Calculated properties

| crystal | symmetry | case | method | remark | result |
|---|---|---|---|---|---|
| Cu2GeTeS2 | No. 9 | - | r²SCAN+rVV10 | - | ρ 5.26 g/cm³; energy above the convex hull of competing phases 63 meV per atom; cohesive energy 3.76 eV atom⁻¹ |
| vacancy-ordered double perovskite TcCs2Cl6 | No. 225 | - | r²SCAN+rVV10 | - | formation energy from the elements -1.79 eV atom⁻¹ |
| ZnBeSe2 (zinc beryllium selenide) | No. 122 | temperature: 300, mass of: Be, mass: 65.4 | Boltzmann equation in the hybrid HSE06, with Be's mass set to 65.4 | - | average κL at 300 K (HSE06 BTE, one element's mass modified) 18.33 W m-1 K-1; phonon thermal conductivity κph in the best heat-conducting direction at 300 K from HSE06 Boltzmann transport, with the mass of one atomic species altered 18.61 W m-1 K-1; lattice thermal conductivity along the least conductive direction at 300 K (BTE, HSE06, atomic mass of one element changed) 17.78 W m-1 K-1; lattice thermal conductivity anisotropy ratio κ_max/κ_min at 300 K (BTE, HSE06, one element's mass changed) 1.05; average isotopically pure lattice thermal conductivity at 300 K (BTE, HSE06, atomic mass of one element changed) 19.25 W m-1 K-1; mean frequency-normalised phonon broadening at 300 K from HSE06 Boltzmann transport with one element's atomic mass artificially changed 0.57 % |
| RbGdCdTe3 (rubidium gadolinium cadmium telluride) | No. 63 | temperature: 300 | Boltzmann equation in PBEsol | without scattering by spins | average lattice thermal conductivity at 300 K from the Boltzmann transport equation (PBEsol) 0.664 W m-1 K-1; lattice thermal conductivity along the least conductive direction at 300 K (BTE, PBEsol) 0.24 W m-1 K-1; max/min anisotropy ratio of κ_lat at 300 K from Boltzmann transport calculations using the PBEsol functional 4.55 |